Compound, Space group, Method, Density of states N(E) averaged over approximately E_F ± 0.4 eV [states/eV per atom]
Ca1 Co1 Cu1 La1, "C2, monoclinic", DFT (r2SCAN), 0.734
La3PS2, C2/m, vdW-DF-C09, 0.458